Computed values

r2SCAN meta-GGA predicts that La3Y3Bi3TeSe2 (space group Cm) has a volume per atom of 31.0 Å³ per atom. DFT (PBEsol) gives ordered Mg0.25Cd0.5Zn0.25Se (space group R3m, #160) a volume per atom of 26.1 Å³ per atom. r2SCAN meta-GGA predicts that Pt2RhCu3 (space group P4/mmm, #123) has a volume per atom of 13.3 Å³ per atom. HSE06 hybrid DFT gives ordered MgPbSe0.5Te1.5 (space group P-4m2, #115) a volume per atom of 38.6 Å³ per atom.